Calculated properties

Ta3MnRu2 (P4/mmm, #123) was studied in optB86b-vdW, where its D(E) averaged from about 0.4 eV below to about 0.4 eV above EF equals 0.822 states/eV per atom. Within PBEsol, VP2O7 (P21, #4) is found to have a D(E) averaged from about 0.4 eV below to about 0.4 eV above EF of 0.340 states/eV per atom, an electron spin polarization in an energy window around EF of 99.24 % and a largest on-site spin moment of 0.860 Bohr magnetons. MnFe6Ga (P-6m2, #187) was studied in r²SCAN+rVV10, where its D(E) averaged from about 0.4 eV below to about 0.4 eV above EF equals 0.671 states/eV per atom, its electron spin polarization in an energy window around EF equals -50.63 % and its largest on-site spin moment equals 3.822 Bohr magnetons. Within LDA, a neutral vanadium vacancy (site 1 of 2) in V2CGe (R3m, #160) (supercell size: 28 atoms) is found to have a D(E) averaged from about 0.4 eV below to about 0.4 eV above EF of 0.599 states/eV per atom.